formula & symmetry & case & theory & remark & result \\
\hline
Si₃N₄ on (111) silicon & - & N atom (bonded to 1 H at 1.01 Å and 2 Si at 1.68 to 1.72 Å; 3.2 Å from the defect's centre; 5.0 Å into the amorphous Si3N4 from the other interface) at an N vacancy (charge +1; 4.2 Å into the amorphous Si3N4 from the interface) in a stack & PBEsol ΔSCF on HSE06 geometries & atoms' shifts narrowly missed their lab check; one small model of the interface; atoms move off their sites & defect-induced shift in the N 1s binding energy of the same atom -1.50 eV; N 1s ΔBE, initial-state part (with defect minus without, same atom) -1.64 eV; contribution of final-state screening to the nitrogen 1s XPS shift compared with the same atom without the defect 0.14 eV \\
second transition state of the water-only wet etch step breaking the Si-N bond of the silicon nitride cluster SiF₃-N(SiH₃)₂ & - & 4 further explicit waters, in pure water, associative path; at this point: H transfer & ωB97M-V/SMD//B3LYP-D4 & - & Si-N WBO (bond to leaving group) 0.72; IAO atomic charge at the Si centre 1.96 e; net atomic charge of the leaving N from IAO population analysis -1.33 e \\
surface reaction cyclo[CCCCCHCH]* → CCCHCHCC* over the Si/Ti-terminated (0001) plane of Ti₅Si₃ & - & - & rev-vdW-DF2 & not checked against measurements; the program warned about an electronic state & surface reaction energy ΔE, each adsorbate in its own cell -0.50 eV \\
cubic gallium(III) phosphide & - & Au dopant on a Ga site, charge +1, spin 3/2, about Td symmetry, nucleus: Au with 4 P at 2.42 Å, part of the defect and with the most spin & DD-PBE0 on HSE06 geometries & transition-metal guests' couplings missed their lab check; the ground state is unsure; the orbital term is left out, and may be large & ¹⁹⁷Au Fermi contact term a_iso -42.3 MHz; gold-197 anisotropic hf parameter b (A∥ = a + 2b) 0.00 MHz \\
single Pb atom on S-deficient freestanding monolayer 1T-PtS₂, one S atom removed from the top surface & - & at the transition state for passing through & r2SCAN+rVV10 & - & Hirshfeld moment on Pb 0.00 μB; net spin magnetization 0.0 μB \\
HfO₂:Y,Gd (antipolar Pbca, Y = 6.25% of cations, Gd = 6.25% of cations, compensating V_O = 3.12% of O sites) & - & stress-free, one quasi-random Hf28Y2Gd2O62 cell & r2SCAN+rVV10 & not checked against measurements & ΔE relative to the polar Pca2_1 phase -7.2 meV per formula unit \\
reaction Co(tmeda)Cl2* → Co(CH3N(CH2)CH2CH2N(CH3)CH3)Cl2* + H* on Si-terminated CoSi2(111) precovered with 6.1 I per nm² & - & 1.49 nm² cell, tmeda: tetramethylethylenediamine & rev-vdW-DF2 & this method missed its lab check on clean surfaces' barriers; the layer rearranges into a higher form than its reference, and a lower one may exist; the search may have missed a lower arrangement of the layer; the barrier may be too low, as DFT didn't follow the whole path; the clean surface was searched harder than the layer; it binds differently on the clean surface & ΔETS relative to the clean surface (gas-phase reference for both) 1.55 eV \\
beta-silicon nitride & - & Ta interstitial defect, net spin 2 μB at charge +1 and 1 μB at charge 0 & DD-r2SCAN & such values missed their lab check & vertical transition energy for radiative electron capture, initial charge state +1 1.91 eV; Franck-Condon photoionization energy for electron release from charge 0 3.23 eV; classical (Franck-Condon) emission energy for radiative hole capture at charge 0 3.73 eV; optical ionization energy (vertical) for hole detrapping from charge +1 5.04 eV \\
amorphous In-Zn oxide (In:Zn = 1:1) & - & O atom (bonded to 4 In; 3.73 Å from the defect) at interstitial H (charge -1; as a hydroxyl; nearest metals Zn at 2.6 Å, Zn at 2.6 Å, In at 2.7 Å, In at 2.7 Å and Zn at 3.0 Å) & DFT (r2SCAN) & such values missed their lab check; a learned potential made the glass; it may ionize in a larger cell; metals trap two of the electrons, and in HSE06 such forms are almost never as stable as charge +1; includes a lasting rearrangement of the glass & oxygen-17 quadrupolar coupling C_Q 1.15 MHz; quadrupolar asymmetry 0.67 \\
wurtzite gallium(III) nitride & P6₃mc, No. 186 & S-vacancy pair (S(N)–V(Ga)), net spin 3 μB at charge +1 and 2 μB at charge 0, in a metastable form at charge 0 & DFT (r2SCAN) & the spin is unsure; this method missed its lab check & transition level ε(+/0) measured from the VBM 0.64 eV; transition level ε(+/0) measured down from the CBM 1.72 eV \\
1T-hafnium disulphide & P3̄m1, No. 164 & Pb dopant on a Hf site, in the growth that favours it most, with chemical potentials relative to the elements of -1.27 eV for Pb and -5.1 eV for Hf & r2SCAN+rVV10 with HSE06 band edges & not checked against measurements & formation energy (charge -1, Fermi level at VBM) 2.73 eV; formation energy (charge -2, Fermi level at VBM) 3.64 eV; defect formation energy E^f for a mid-gap Fermi level 1.78 eV \\
Cu (copper) & Fm3̄m, No. 225 & ordered alloy with hafnium at a site fraction x = 1/16 on the copper sublattice, neutral Cu15Hf cell of symmetry Im-3m, in tension along [110], other stresses relaxed & RPBE & not checked against measurements; earlier instabilities weren't tested & theoretical tensile strength, taken at the first true-stress peak 3.22 GPa; engineering strain corresponding to the ideal tensile strength 6.2 %; change in ideal tensile strength relative to the pure host -27.3 % \\
Si₂H₆ adsorbed on an amorphous HfO₂ surface carrying 6.7 F per nm² & - & coverage 0.84 per nm², intact & rev-vdW-DF2//r2SCAN+rVV10 & not checked against measurements; one small patch, and a learned potential made the glass; the surface is metastable, as it has a lower form & ΔE_ads (negative means binding) -0.54 eV \\
VSi₂ (vanadium disilicide) & P6₂22, No. 180 & P interstitial defect, under 1 bar each of PH3 and H2, if no compound forms & RPBE on rescaled r2SCAN geometries & not checked against measurements & log10 of the phosphorus solubility (atoms per host atom) at 100 °C -53.7; log10 of the phosphorus solubility (atoms per host atom) at 400 °C -29.8; log10 of the phosphorus solubility (atoms per host atom) at 800 °C -18.6 \\
gaseous GeH3I & - & name: iodogermane & binary-encounter-Bethe (BEB) theory on G0W0 levels//ωB97X-D3(BJ) & this method missed its lab check & maximum of the total ionization cross section σ_ion(E) for electron collisions 10.5 Å² \\
rhombohedral BaTiO3 & R3m & Mo on Ti's site, in the growth that favours it most, with chemical potentials relative to the elements of 0 eV for Mo and -3.87 eV for Ti & r2SCAN with HSE06 band edges & not checked against measurements & formation energy (charge +2, Fermi level at VBM) -5.50 eV; formation energy (charge +1, Fermi level at VBM) -2.79 eV; formation energy (charge 0, Fermi level at VBM) 0.10 eV; formation energy (charge -1, Fermi level at VBM) 3.05 eV; defect formation energy E^f for a mid-gap Fermi level -1.54 eV \\